## HgHf5 (space group P4/mmm, no. 123)
HSE06 results
softest optical mode frequency at q = 0 (negative if unstable): 62.12 1/cm

## Rh2Ti2SbAs (space group P-4m2, no. 115)
r²SCAN results
softest optical mode frequency at q = 0 (negative if unstable): 116.5 1/cm

## HfSSe (space group P21/m)
rVV10 results
softest optical mode frequency at q = 0 (negative if unstable): 53.33 1/cm

## AuRaSeF (space group P4/nmm, no. 129), -0.5% (110) biaxial strain
r²SCAN results
softest optical mode frequency at q = 0 (negative if unstable): -66.03 1/cm